Simulation summary

In2Al3As4Sb [Imm2], on the lattice of Ga2Al3As4Sb by DFT (PBEsol) → Debye temperature from elastic constants 280.7 K